{"formula": "Cu2Ni13Ge5(311) surface", "sg": "#83", "case": "slab: large", "xc": "RPBE", "hydrogen adsorption energy calculated with the RPBE functional [eV]": -0.76, "chlorine adsorption energy calculated with the RPBE functional [eV]": -1.14, "RPBE adsorption energy difference E_ads(H) − E_ads(Cl) [eV]": 0.38}
{"formula": "TiNi2Ge(11-20) surface", "sg": "#194", "xc": "RPBE", "hydrogen adsorption energy calculated with the RPBE functional [eV]": -0.70, "E_ads of OH (RPBE) [eV]": -1.00, "ΔE(*H) − ΔE(*OH) (GGA-RPBE) [eV]": 0.29}
{"formula": "AlAuPd6(102) surface", "sg": "#141", "xc": "RPBE", "hydrogen adsorption energy calculated with the RPBE functional [eV]": -0.42, "E_ads of OH (RPBE) [eV]": -0.13, "ΔE(*H) − ΔE(*OH) (GGA-RPBE) [eV]": -0.29}
{"formula": "Mo3NH3(0001) surface", "sg": "#166", "xc": "RPBE", "hydrogen adsorption energy calculated with the RPBE functional [eV]": -0.96, "E_ads of OH (RPBE) [eV]": 0.96, "ΔE(*H) − ΔE(*OH) (GGA-RPBE) [eV]": -1.92}